DFT results

Compound  Symmetry  Case  Functional  Calculated band gap [eV]
MgGa₂Al₂  I4/mmm, no. 139  (100) slab, t_film = 8.2 Å  HSE06 hybrid DFT  0.00